First-principles data

Crystal; Space group; lab value; Method; Result
silver indium disulfide; R-3m, No. 166; AgInS2 (chalcopyrite, I-42d): density = 4.97 g/cm³; r2SCAN+rVV10; "crystal density 6.07 g/cc; ΔE vs. competing phases 5 meV per atom; cohesive energy (E_coh) 3.54 eV per atom"
RbSn2(PO4)3; R-3c, No. 167; RbSn2(PO4)3 (NASICON type, R-3): density = 4.187 g/cm³ (single crystal, 298 K, X-ray density, single-crystal X-ray diffraction); r²SCAN; "crystal density 4.02 g/cc; cohesive energy (E_coh) 5.14 eV per atom"
Y3O4Br; Cmcm, No. 63; -; r2SCAN+rVV10; "crystal density 4.98 g/cc; ΔE vs. competing phases 3 meV per atom; cohesive energy (E_coh) 6.91 eV per atom"
Li3ScC4; Immm, No. 71; -; r²SCAN; "crystal density 1.99 g/cc; cohesive energy (E_coh) 4.85 eV per atom; N(EF) 0.364 per eV per atom"
CaP2Br2; P21, No. 4; -; r2SCAN+rVV10; "crystal density 3.15 g/cc; ΔE vs. competing phases 33 meV per atom; cohesive energy (E_coh) 3.80 eV per atom"
CaAl2ThO6; Pmc21, No. 26; -; r²SCAN; "crystal density 6.64 g/cc; cohesive energy (E_coh) 6.78 eV per atom"
TaSiS; P4/nmm, No. 129; -; r²SCAN; "crystal density 8.58 g/cc; cohesive energy (E_coh) 5.87 eV per atom; N(EF) 0.382 per eV per atom"
Li4(BH4)Cl3; P63cm, No. 185; -; r²SCAN; "crystal density 1.44 g/cc; ΔE vs. competing phases 10 meV per atom; cohesive energy (E_coh) 3.36 eV per atom"
CaTi(BO3)2; R-3, No. 148; -; r²SCAN; "crystal density 3.27 g/cc; ΔE vs. competing phases 7 meV per atom; cohesive energy (E_coh) 6.66 eV per atom"
Zn5SbTe3Br; P1, No. 1; -; r2SCAN+rVV10; "crystal density 5.39 g/cc; ΔE vs. competing phases 38 meV per atom; cohesive energy (E_coh) 2.47 eV per atom"
CsTaF6; R-3; -; r²SCAN; "crystal density 4.89 g/cc; ΔE vs. competing phases -64 meV per atom; cohesive energy (E_coh) 5.28 eV per atom"
SrRuPdAs2; I-4m2, No. 119; -; GGA-PBEsol; "crystal density 7.55 g/cc; N(EF) 0.70 per eV per atom"
wurtz-stannite Cu2CdSiSe4; -; -; r²SCAN; "crystal density 5.40 g/cc; ΔE vs. competing phases -3 meV per atom; cohesive energy (E_coh) 3.43 eV per atom"
Ta5Ge3; I4/mcm, No. 140; -; r²SCAN; "crystal density 14.12 g/cc; ΔE vs. competing phases -52 meV per atom; cohesive energy (E_coh) 6.85 eV per atom; N(EF) 0.38 per eV per atom"
Na3BaSrN; P21/m; -; r²SCAN; "crystal density 2.38 g/cc; ΔE vs. competing phases 10 meV per atom; cohesive energy (E_coh) 2.28 eV per atom; N(EF) 0.42 per eV per atom"
orthorhombic strontium dihydride; -; density = 3.26 g/cm³ (orthorhombic); optB86b-vdW; "crystal density 3.40 g/cc; ΔE vs. competing phases -552 meV per atom"